Simulation summary

## HoAsSe in Pnma, #62, T/K = 600
DFT (r2SCAN) results
remark: metallic, and in good metals electrons carry most of the heat; the lattice part leaves out scattering by electrons, so may be too high
lattice thermal conductivity κL: 2.7 W/m·K
lattice thermal conductivity κ_pure of isotopically pure material: 2.8 W/m·K
lattice thermal conductivity κL for 100 nm grains: 2.4 W/m·K
lattice thermal diffusivity: 1.5 mm²/s
volumetric specific heat at constant volume: 1.87 MJ/(m³ K)
mode-heat-capacity-weighted average anharmonic linewidth as a percentage of frequency: 1.8